DFT results

Calculations on oxygen incorporated on the nitrogen sublattice neighboring phosphorus incorporated on the nitrogen sublattice in Ga1 N1 with DFT-r2SCAN yield a lowest energy found relative to the nearest-neighbour configuration for defects 4.5 Å apart in charge state +1 of 0.07 eV.